{"compound": "the reaction Rh(CH2CHCH2)* → Rh* + CH2CHCH2* on Rh(111)", "method": "harmonic transition-state theory on rev-vdW-DF2", "remark": "this method missed its lab check on barriers", "log10 of the forward rate constant in s⁻¹ (200 °C)": 8.5, "log10 of the forward rate constant in s⁻¹ (300 °C)": 9.1, "log10 of the forward rate constant in s⁻¹ (400 °C)": 9.5, "log10 of the backward rate constant in s⁻¹ (300 °C, per site at unit coverages)": 10.7}
{"compound": "H-transfer step from adsorbed CH3CH2CH2 to the Ru(10-15) surface, CH3CH2CH2* → CH3CH2CH* + H*", "method": "harmonic transition-state theory on RPBE//rev-vdW-DF2", "log10 of the forward rate constant in s⁻¹ (200 °C)": 8.7, "log10 of the forward rate constant in s⁻¹ (300 °C)": 9.5, "log10 of the forward rate constant in s⁻¹ (400 °C)": 10.1, "log10 of the backward rate constant in s⁻¹ (300 °C, per site at unit coverages)": 6.8}